Simulation summary

Compound & Symmetry & Method & ΔH$_{f}$ [eV atom⁻¹] & experiment \\
\hline
NaHSe & P4/nmm & r2SCAN+D3(BJ) & -0.69 & NaHSe (phase not stated): formation enthalpy -27.8 kcal/mol, or -0.402 eV/atom (298 K) \\